AlDy2Ge2 (P4/mbm) / r2SCAN / ε2^inter(0.5 eV): 37 / ε2^inter(0.75 eV): 27 / ε2^inter(1 eV): 17 / ε2^inter(1.25 eV): 18 / ε2^inter(1.5 eV): 20 / ε2^inter(2 eV): 26
Fe2Ni3Rh3 (Pmmm) / r2SCAN / ΔHf: -0.11 eV per atom
EuLu2Se4 (Pnma) / r2SCAN+rVV10 / average Eu Bader charge: 1.48 e / average Lu Bader charge: 1.91 e / average Se Bader charge: -1.33 e
Ba2Ga4GeIn3 (P-4m2) / r2SCAN / reflectivity at 450 nm: 61 % / reflectivity at 550 nm: 58 % / reflectivity at 633 nm: 58 % / reflectivity at 650 nm: 58 %
Ca3MgNb2O9 (P2_1/c) / r2SCAN / hole effective mass along the b axis: 13 m0 / mh* (10° from a): 17 m0 / hole effective mass at 10 degrees from the direction perpendicular to the ab plane: 29 m0
ordered Rb2Ge0.5Si0.5S3 (Cm) / r2SCAN+rVV10 / minimum Si–S interatomic distance: 2.08 angstrom / minimum Ge–S interatomic distance: 2.15 angstrom / minimum Rb–S interatomic distance: 3.24 angstrom
Se6Sn3Tl2 (C2/m) / r2SCAN+rVV10 / avg. Bader vol. (Tl): 30.6 Å3 / avg. Bader vol. (Sn): 18.8 Å3 / avg. Bader vol. (Se): 31.9 Å3
holmium(III) sulfide (P2_1/m) / r2SCAN (remark: 4f levels left out) / calculated Eg (direct): 1.80 eV; vs experimental value: band gap 2.58 eV (monoclinic)
NTiZr (C2/m) / r2SCAN / Ti quadrupolar coupling constant CQ (absolute value): 3.05 MHz / highest nuclear quadrupole resonance frequency of titanium: 0.585 MHz / electric field gradient (EFG) Vzz at nitrogen nuclei: -0.36 ×10²¹ V/m² / EFG asymmetry parameter η at the N site: 0.27 / N quadrupolar coupling constant CQ (absolute value): 0.178 MHz / highest nuclear quadrupole resonance frequency of nitrogen: 0.145 MHz
Sc6SnGe2Se3 (C2/m) / r2SCAN / C46: -13.2 GPa
Na2MnCr2O6 (C2/m) / r2SCAN+U / Mn quadrupolar coupling constant CQ (absolute value): 13.0 MHz / highest nuclear quadrupole resonance frequency of manganese: 3.54 MHz / electric field gradient (EFG) Vzz at chromium nuclei: 1.20 ×10²¹ V/m² / EFG asymmetry parameter η at the Cr site: 0.11 / Cr quadrupolar coupling constant CQ (absolute value): 4.35 MHz / highest nuclear quadrupole resonance frequency of chromium: 2.18 MHz
LiO6OsY2 (P2_1/c) / r2SCAN / modulus of the Os atomic spin moment with SO coupling: 1.30 Bohr magnetons
Cs2FHO (P2_1/m) / r2SCAN / 5p orbital population per Cs atom (occupied states): 5.9 / VBM-referenced center of mass of the occupied Cs 5p partial DOS: -6.77 eV / 2p orbital population per O atom (occupied states): 5.2 / VBM-referenced center of mass of the occupied O 2p partial DOS: -1.03 eV / 1s orbital population per H atom (occupied states): 0.3 / VBM-referenced center of mass of the occupied H 1s partial DOS: -4.00 eV
BaH4I2O10·2H2O (C2/c) / r2SCAN / C46: 1.4 GPa
K3La3CeS8 (R-3m) / r2SCAN with spin–orbit coupling / spin splitting ΔEVB: 0.00 meV / α (VB spin splitting): 0.00 eV Å / conduction-electron spin splitting: 0.00 meV / conduction-band spin-splitting coefficient α: 0.00 eV Å
CaP2 (P2_1/c) / r2SCAN / CBM effective mass: 0.80 m0
Ge2NiSm (Cmcm) / r2SCAN / 5d orbital population per Sm atom (occupied states): 2.3 / occupied Sm 5d band centre relative to EF: -2.77 eV / 3d orbital population per Ni atom (occupied states): 8.9 / occupied Ni 3d band centre relative to EF: -2.35 eV / 4s orbital population per Ge atom (occupied states): 1.4 / occupied Ge 4s band centre relative to EF: -9.14 eV
AlMgPt2 (Fm-3m) / r2SCAN / DOS at EF with SOC: 0.39 per eV per atom / cohesive energy with SOC: 4.83 eV per atom
CuInNiY (F-43m) / r2SCAN / C11: 153 GPa / C12: 77.3 GPa / C44: 27.1 GPa
MnO24P6Sb3 (P1) / r2SCAN+U / modulus of the Mn atomic spin moment with SO coupling: 3.37 Bohr magnetons / total ms (with SOC): 4.00 μB per formula unit
AlCaMg2 (Cmcm) / r2SCAN / average Ca Bader charge: 1.31 e / average Mg Bader charge: 0.84 e / average Al Bader charge: -2.98 e
CuNiAuO4 (Imma) / r2SCAN+U / fractional change in magnetic moment per fractional change in volume: -0.09 / bulk modulus: 162 GPa
AlNb6Sn (Amm2) / r2SCAN / electric field gradient (EFG) Vzz at aluminum nuclei: 0.63 ×10²¹ V/m² / EFG asymmetry parameter η at the Al site: 0.13 / Al quadrupolar coupling constant CQ (absolute value): 2.22 MHz / highest nuclear quadrupole resonance frequency of aluminum: 0.664 MHz / electric field gradient (EFG) Vzz at tin nuclei: -0.91 ×10²¹ V/m² / EFG asymmetry parameter η at the Sn site: 0.10
At4K2Pd (P4/mmm) / r2SCAN+rVV10 / ab-plane hole mass: 0.43 m0 / hole eff. mass (c direction): 4.0 m0
Hf2Ni9Sn (P4/mmm) / r2SCAN / electronic DOS at the Fermi energy: 0.15 per eV per atom
Tl2CdSnSe4 (I-42m) / r2SCAN+rVV10 / ΔHf: -0.56 eV per atom
Y3FeC4 (Immm) / r2SCAN with spin–orbit coupling / magnetic anisotropy energy density: 0.46 MJ/m³ / MCA energy: 0.32 meV per magnetic atom
Cu2In2O5 (Pna2_1) / HSE06 / max. abs. magnetic moment per Cu atom (within atomic spheres): 0.72 Bohr magnetons / max. abs. magnetic moment per O atom (within atomic spheres): 0.14 Bohr magnetons
La2SiP4 (P21/m) / r2SCAN / ΔHf: -1.05 eV per atom
ScPtGaSi (Cmc21) / r2SCAN / DOS at EF with SOC: 0.26 per eV per atom
Na2CaUO4 (P2/m) / HSE06 / calculated bandgap: 2.65 eV
Cl8CsLa2 (Cmmm) / r2SCAN+rVV10 / distance between nearest chlorine atoms: 2.66 angstrom / minimum La–Cl interatomic distance: 2.78 angstrom / minimum Cs–Cl interatomic distance: 3.59 angstrom